DFT results

Q: What does ωB97X-D3(BJ) give for the oxidative addition Pt(CH<sub>2</sub>CHCH<sub>2</sub>)<sub>2</sub>(g) + CH<sub>4</sub>(g) → PtH(CH<sub>2</sub>CHCH<sub>2</sub>)<sub>2</sub>(CH<sub>3</sub>)(g) (remark: a species has a lower, rearranged form)?
A: The reaction entropy at 298 K and 1 bar is -134.4 J/(mol K) and the zero-point contribution to the reaction enthalpy is 6.3 kJ/mol.

Q: What does ωB97X-D3(BJ) give for the vapor-phase conversion of SiF<sub>4</sub> and SiH<sub>2</sub>I<sub>2</sub> into SiF<sub>3</sub>I and SiH<sub>2</sub>FI by exchange of ligands?
A: The reaction entropy at 298 K and 1 bar is 20.3 J/(mol K) and the zero-point contribution to the reaction enthalpy is -0.5 kJ/mol.

Q: What does ωB97X-D3(BJ) give for the gas-phase reaction InCl<sub>3</sub> + CH<sub>3</sub>CH<sub>2</sub>OH → In(CH<sub>3</sub>CH<sub>2</sub>O)Cl<sub>2</sub> + HCl?
A: The reaction entropy at 298 K and 1 bar is -8.5 J/(mol K) and the zero-point contribution to the reaction enthalpy is -11.2 kJ/mol.

Q: What does ωB97X-D3(BJ) give for the gas-phase protolysis TaBr3I2 + HI → TaBr2I3 + HBr?
A: The reaction entropy at 298 K and 1 bar is -10.7 J/(mol K) and the zero-point contribution to the reaction enthalpy is 1.3 kJ/mol.

Task: estimate the ωB97X-D3(BJ) result for the vapor-phase conversion of Nb(C<sub>2</sub>H<sub>5</sub>)F<sub>4</sub> and Zn(C<sub>2</sub>H<sub>5</sub>)<sub>2</sub> into Nb(C<sub>2</sub>H<sub>5</sub>)<sub>2</sub>F<sub>3</sub> and Zn(C<sub>2</sub>H<sub>5</sub>)F by exchange of ligands.
Answer: reaction entropy at 298 K and 1 bar -16.8 J/(mol K) and zero-point contribution to the reaction enthalpy 1.3 kJ/mol

Q: What does PBE0-D3(BJ) give for the gas-phase reaction Cu(nacnac)(NH3) → Cu(nacnac) + NH3 (nacnac: N,N'-dimethyl-2,4-pentanediiminato) (remark: this method missed its lab check)?
A: The reaction entropy at 298 K and 1 bar is 125 J/(mol K).

Task: estimate the ωB97X-D3(BJ) result for the gas-phase protolysis WF6 + HBr → WBrF5 + HF.
Answer: reaction entropy at 298 K and 1 bar 11.4 J/(mol K) and zero-point contribution to the reaction enthalpy 4.2 kJ/mol

Q: What does ωB97X-D3(BJ) give for the gas-phase protolysis Pt(MeCp)(CH3)3 + HCl → Pt(CH3)3Cl + MeCpH (MeCpH: 1-methylcyclopentadiene)?
A: The reaction entropy at 298 K and 1 bar is 52.7 J/(mol K).

Task: estimate the ωB97X-D3(BJ) result for the homogeneous gas-phase silylation step RuOF<sub>4</sub> + Si<sub>2</sub>Cl<sub>6</sub> → RuO(SiCl<sub>3</sub>)F<sub>3</sub> + SiCl<sub>3</sub>F (remark: a species has a lower, rearranged form).
Answer: reaction entropy at 298 K and 1 bar 17.6 J/(mol K) and zero-point contribution to the reaction enthalpy 0.1 kJ/mol

Q: What does ωB97X-D3(BJ) give for the vapor-phase conversion of WH(O)Cl<sub>3</sub> and AlH<sub>3</sub> into WH<sub>2</sub>(O)Cl<sub>2</sub> and AlH<sub>2</sub>Cl by exchange of ligands?
A: The reaction entropy at 298 K and 1 bar is 17.7 J/(mol K) and the zero-point contribution to the reaction enthalpy is 6.5 kJ/mol.

Q: What does ωB97X-D3(BJ) give for the gas-phase reaction Mo(cyclo[CH2CHCHCHCHCHCH])(CO)2 + Si(OH)(CH3)(OSiH3)2 → MoH(cyclo[CH2CHCHCHCHCHCH])(OSi(CH3)(OSiH3)2)(CO)2 (second reactant: a molecular model of a silanol beside a methyl; surface modeled: a low-k organosilicate) (remark: the path may end in a higher isomer of the product)?
A: The reaction entropy at 298 K and 1 bar is -213.5 J/(mol K) and the zero-point contribution to the reaction enthalpy is -0.7 kJ/mol.

Q: What does ωB97X-D3(BJ) give for the vapor-phase conversion of PtF<sub>6</sub> and GeH<sub>4</sub> into PtHF<sub>5</sub> and GeH<sub>3</sub>F by exchange of ligands (remark: a species has a lower, rearranged form)?
A: The reaction entropy at 298 K and 1 bar is 55.0 J/(mol K) and the zero-point contribution to the reaction enthalpy is 0.9 kJ/mol.